Computed values

PBEsol ΔSCF on r2SCAN+rVV10 geometries gives a Cl atom (bonded to Hf of the surface) of reacted SiMeCl3 (split into CH3Cl2Si (on O) and Cl (on Hf)) on amorphous HfO2 with 6.7 OH per nm² (coverage 0.84 per nm²) (remark: its lab check passed, but had no case like this; one small patch, and a learned potential made the glass; other products may be lower) a Cl 2p3/2 binding energy (referenced to the vacuum level of the adsorbate-free surface, calibrated to one measured line) of 202.15 eV.
DFT (r2SCAN) predicts that a Ga atom (bonded to 5 O; 3.97 Å from the defect) at an O vacancy (charge +2; the missing O was bonded to 3 Ga; nearest metals Ga at 1.9 Å, Ga at 2.6 Å, Ga at 2.8 Å, Ga at 3.0 Å and Ga at 3.0 Å) in amorphous oxide of Ga and Zn in the atomic ratio 5:1 (remark: not checked against measurements; a learned potential made the glass; includes a lasting rearrangement of the glass; without the cell's charged background, about 0.2 eV higher per unit of positive charge; with the core hole its sign may differ) has a Ga 1s BE shift (initial state only) vs. mean Ga BE of the defect-free film of 0.02 eV and an initial-state chemical shift of the Ga 1s XPS binding energy from the same atom's defect-free value of 0.10 eV.
ωB97M-V/SMD//B3LYP-D4 with no outer waters gives aqueous-phase [Mn(C2H6O7P2)(H2O)4]+ (octahedral, quintet, ligand bound by 2 phosphoryl O, protonated at alcohol O and phosphoryl O ×2; ligand, in any protonation state: 1-hydroxyethane-1,1-diphosphonate) an IAO net charge q(Mn) of 1.73 e, an IAO-based charge of coordinated 1-hydroxyethane-1,1-diphosphonate of -1.24 e, an average intrinsic atomic orbital (IAO) charge per coordinated water molecule of 0.13 e, an intrinsic atomic orbital (IAO) charge of the most positive hydrogen of 0.456 e and a spin population ρs(Mn) of 3.83.
TASK predicts that O_i near the SiO2/4H-SiC(11-20) interface (1.4 Å into the 4H-SiC from interface 1, bonded to 2 Si at charge +2, bonded to 3 Si at charge -2) (remark: one site in one model; one charge is only metastable; includes a wider rearrangement of the stack; the defect moves or rebonds away from this site; the same calculation in HSE06 missed its lab check) has a 0/-1 trap level above the valence band edge of 4H-SiC of 3.52 eV, a 0/-2 trap level above the valence band edge of 4H-SiC of 3.31 eV and a -1/-2 trap level above the valence band edge of 4H-SiC of 3.09 eV.
HSE06 on r2SCAN geometries predicts that a Ga atom (bonded to 4 O; 3.03 Å from the defect) at an O vacancy with one H 3.6 Å away (charge -1; as H on metal; the missing O was bonded to 3 In; the metals nearest to the vacant site are Ga at 1.7 Å, In at 1.7 Å, In at 2.3 Å, In at 3.1 Å and In at 3.1 Å) in amorphous In-Ga-Zn oxide (In:Ga:Zn = 3:1:1) (remark: such values missed their lab check; a learned potential made the glass; it may ionize in a larger cell; metals trap two of the electrons, and in HSE06 such forms are almost never as stable as charge +1; the sign means little, as η is near 1) has a nuclear quadrupole coupling constant C_Q of ⁷¹Ga of -15.7 MHz.
rev-vdW-DF2 gives CCCHCHCC adsorbed on the Ir(100) surface a shortest C–Ir bond length between adsorbate and surface of 2.02 Å, a r_max(C–C), adsorbate-internal bonds of 1.48 Å and a C-H bond length of the adsorbed species of 1.10 Å.
PBEsol on HSE06 geometries predicts that the N-Sn pair (N_O–Sn_In) in bixbyite indium(III) oxide (Ia-3) (charge +1, spin 1/2, on the In site with 6 O at a mean 2.18 Å, about C1 symmetry, nucleus: In with 5 O at 2.13 to 2.33 Å and 1 N at 2.22 Å, 2.22 Å from the atom with the most spin) has a spin density integrated over the atom's Voronoi cell of -0.005 electrons.
r2SCAN with semicore states gives the 12 In atoms in amorphous oxide of In and Zn in the atomic ratio 1:5 (non-defective cell, melt-quench realization 6) (remark: such values missed their lab check, which had only other elements; a learned potential made the glass) an avg. ¹¹⁵In QCC magnitude (C_Q, all sites) of 209 MHz, a mean abs(C_Q) of ¹¹⁵In (5 sites, In–O CN = 5) of 203 MHz and a mean abs(C_Q) of ¹¹⁵In (6 sites, In–O CN = 6) of 205 MHz.
DFT (r2SCAN) gives Cr interstitial migration in tantalum (P4_2/mnm) a QTAIM (Bader) net atomic charge of Cr at the saddle point of -0.70 e, a magnetic moment of Cr at the transition state of 0 Bohr magnetons, a relaxation volume at the saddle point of 16.4 Å^3 and a shortest Cr–Ta separation in the transition-state geometry of 2.11 Å.
DFT (r2SCAN) predicts that substitutional Ge on the Al site in AlMo3 (Pm-3n) (Δμi ≤ 0 and vacancy E_f ≥ 0 as the only bounds on the rich limits, no limits from other compounds) (remark: not checked against measurements) has a solution energy of Ge under Mo-rich conditions, relative to bulk Ge of -0.72 eV and a solution energy of Ge under Al-rich conditions, relative to bulk Ge of 0.31 eV.
LAK on r2SCAN geometries predicts that an O atom (bonded to 2 In and 1 Ga; 3.87 Å from the defect) (the higher in coupling of 2 such) at interstitial H (charge +1; as a hydroxyl; nearest metals In at 2.5 Å, In at 2.6 Å, In at 2.7 Å, In at 2.7 Å and Ga at 3.2 Å) in amorphous In-Ga oxide (In:Ga = 2:1) (remark: such values missed their lab check; a learned potential made the glass; the sign means little, as η is near 1) has a ¹⁷O quadrupole coupling constant (C_Q) of 4.20 MHz.
PBE0-D3(BJ)/SMD//B3LYP-D4 predicts that Ti–O bond cleavage in Ti(OH)3-OTi(OH)3 (a cluster model of TiO2) by HF2⁻ in aqueous solution (1 explicit waters added, 1 mol/L etchant, incoming group attaches to the metal first) (remark: this method missed its lab check; the metal has fewer neighbors than in many solids, so may react far more easily than its film; the metal may hold too few waters; with so few waters the barrier may be far off; ωB97M-V's barriers on metals are below measured ones; forms with a further bridge, which can be much lower, were left out) has an effective activation Gibbs energy at 25 °C (maximum rise above the lowest preceding minimum, reactants included) of 51.0 kJ mol⁻¹ and a base-10 logarithm of the per-bond Eyring rate in s⁻¹ at 25 °C and an etchant concentration of 1 mol L⁻¹ of 3.9.